Computed values

With DFT-PBEsol, we obtain for a sheet of HfSHBr [R3m] (1 layer) a mean electron mass of 2.17 m_e. With PBEsol+D3, we obtain for CdSnO3 [R3c] a mean electron mass of 0.14 m_e. Calculations on BiGaO3 (bismuth gallium oxide) [P2_1/c] with vdW-DF-C09 yield a mean electron mass of 1.19 m_e. Calculations on PbMn2I6 (lead manganese iodide) [C2/m] with rVV10 yield a mean electron mass of 1.58 m_e. With optB88-vdW+U, we obtain for VGeO4 [I4_1md] (remark: doubtful) a mean electron mass of 2.72 m_e. Calculations on Cd4HgSeTe4 [I-4] with GLLB-SC yield a mean electron mass of 0.06 m_e. Calculations on BaSr2In3Sn3H3 [R3] with DFT-PBEsol yield a mean electron mass of 0.20 m_e. Calculations on MgAc2O4 (magnesium actinium oxide) [I4/mmm] with HISS yield a mean electron mass of 0.46 m_e.